Calculated properties

An In atom (bonded to 5 O at 2.09 to 2.16 Å) in low-density a-InGaZnO$_{4}$ model with ρ = 4.75 g·cm⁻³ (non-defective cell, melt-quench realization 5) was studied in r²SCAN with semicore states (remark: such values missed their lab check, which had only other elements; a learned potential made the glass), where its QCC C_Q for In-115 equals 371 MHz.